First-principles data

Calculations on SnSi4Ge5 in R3m (-2% isotropic strain within the (0001) plane) with GFN1-xTB (tight binding) yield a density of states within about 0.2 eV of the Fermi level of 0.096 states/eV per atom.
Calculations on Ga2AsSb in R3m (+4.5% [0001] uniaxial strain) with GGA-PBEsol yield a density of states within about 0.2 eV of the Fermi level of 0.057 states/eV per atom, an energy relative to the unstrained cell of 16.66 meV/atom and a uniaxial stress, positive in tension of 4.493 GPa.
With r2SCAN+D3(BJ), we obtain for MoReS4 in Pm (-1% uniaxial strain along [100]) a density of states within about 0.2 eV of the Fermi level of 0.499 states/eV per atom, an energy relative to the unstrained cell of 0.843 meV/atom and a uniaxial stress, positive in tension of -1.465 GPa.
With SCAN, we obtain for InGa3N3Sb in P3m1 (+2% isotropic strain within the (0001) plane) a density of states within about 0.2 eV of the Fermi level of 0.152 states/eV per atom.
With GGA-PBE, we obtain for PtNi3Si4 in Pm (+1.5% isotropic strain within the (001) plane) a density of states within about 0.2 eV of the Fermi level of 0.275 states/eV per atom, an energy relative to the unstrained cell of 4.931 meV/atom and a mean in-plane stress, positive in tension of 4.005 GPa.
Calculations on Nb2Mo2CN3 in P2/m (-2% [010] uniaxial strain) with GGA-PBEsol yield a density of states within about 0.2 eV of the Fermi level of 0.281 states/eV per atom, an energy relative to the unstrained cell of 7.033 meV/atom and a uniaxial stress, positive in tension of -11.21 GPa.
With GGA-PBE, we obtain for eta2-AlCu (+1.2% isotropic strain within the (100) plane) a density of states within about 0.2 eV of the Fermi level of 0.220 states/eV per atom, an energy relative to the unstrained cell of 2.827 meV/atom and a mean in-plane stress, positive in tension of 2.455 GPa.
With LDA, we obtain for NbHf2MoC4 in Cmm2 (keeping the NbW2MoC4 lattice) a density of states within about 0.2 eV of the Fermi level of 0.600 states/eV per atom.
With LDA (VWN), we obtain for Ti2Fe4SnC in P4/mmm (at 12 GPa) (remark: doubtful) a density of states within about 0.2 eV of the Fermi level of 0.292 states/eV per atom.
With GGA-PBE, we obtain for Sc3Ta3Cd2 in P-4m2 (+1% isotropic strain within the (100) plane) a density of states within about 0.2 eV of the Fermi level of 0.783 states/eV per atom, an energy relative to the unstrained cell of 1.568 meV/atom and a mean in-plane stress, positive in tension of 1.325 GPa.
With LDA, we obtain for Ni2Ge in P63/mmc (under 15 GPa pressure) a density of states within about 0.2 eV of the Fermi level of 0.544 states/eV per atom.
Calculations on LaSnPt2 in P4/mmm with GGA-PBEsol yield a density of states within about 0.2 eV of the Fermi level of 0.446 states/eV per atom.